At the hybrid DFT (HSE06) level, monoclinic CoPbCsH6 in Cm, #8 shows a calculated energy band gap of 2.8 eV. At the LAK level, tetragonal Sn4ZnCu3La2 in P-4m2, #115 shows a calculated energy band gap of 0.0 eV.